DFT results

Formula & Space group & Theory & Electronic part of the relative permittivity (ε_el) & Refractive index & Refractive index anisotropy (Δn) & Below-bandgap Fresnel reflectance & Electronic part of the polarisability (α_el) [Å³ per formula unit] \\
\hline
NiCu2F6 & C2/m, no. 12 & HSE06 & 2.52 & 1.59 & 0.094 & 0.051 & 8.09 \\